Simulation summary

compound; case; functional; remark; Ga 2p binding energy relative to the average for gallium in the defect-free film [eV]
InGaZnO4 (amorphous); "Ga atom (with a share of the trapped electrons; neighbours O at 1.89, 1.90 and 1.91 Å; nearest metal Zn at 2.46 Å; 2.65 Å from the defect) at interstitial H (charge -1; as a hydroxyl; nearest metals In at 2.6 Å, Zn at 2.6 Å, Ga at 2.7 Å, In at 2.7 Å and In at 2.7 Å)"; HSE06 ΔSCF on r²SCAN geometries; "not checked against measurements; a learned potential made the glass; metals trap two of the electrons, and in HSE06 such forms are almost never as stable as charge +1; without the cell's charged background, about 0.2 eV higher per unit of positive charge"; -0.44